Calculated properties

| Formula | Space group | Theory | Result | expt. |
|---|---|---|---|---|
| arsenious oxide | P-3m1 | PBE | calculated band gap E$_{g}$ 0.83 eV | As2O3 (phase not stated): band gap 4.0 eV |
| YPd$_{3}$Si$_{2}$ | Imma | r2SCAN | mass density 7.77 g/cm^3; energy above the lowest-energy combination of other phases 95 meV atom⁻¹; cohesive energy per atom 5.12 eV/atom; DOS(E$_{F}$) 0.47 per eV per atom | - |
| ordered W$_{0.5}$Mo$_{0.5}$F$_{3}$ | Fm-3m | r2SCAN | largest atomic magnetic moment 1.64 μ_B; μ_0M_s 0.00 T; energy change from FM to the most stable non-FM ordering -211 meV per magnetic atom | - |
| anti-K2NiF4-type Ca$_{4}$Sb$_{2}$O | - | r2SCAN | mass density 3.90 g/cm^3; cohesive energy per atom 4.18 eV/atom | - |
| Na$_{2}$PuF$_{6}$ | P321 | r2SCAN | calculated smallest valence-to-conduction band separation at the same k-point 1.62 eV | - |
| Zr3TiO8 | I-42m | r2SCAN | mass density 5.62 g/cm^3; energy above the lowest-energy combination of other phases 22 meV atom⁻¹; cohesive energy per atom 7.32 eV/atom | - |
| Na$_{2}$SnS$_{3}$ | P2$_{1}$ | r2SCAN | E$_{form}$ -0.96 eV/atom | - |
| RbBiIn$_{2}$O$_{6}$ | R-3 | r2SCAN | magnetic moment 0.00 μB/atom | - |
| SrHg$_{3}$ | P6$_{3}$/mmc | r2SCAN | magnetic moment 0.00 μB/atom | - |
| ScNbO4 | P4/nbm | r2SCAN | volume per atom 10.8 A^3/atom | - |
| MoSeCl$_{3}$ | C2/m | HSE06 | calculated band gap E$_{g}$ 1.76 eV | - |
| Al7O3N5 | R3m | r2SCAN | volume per atom 9.9 A^3/atom | - |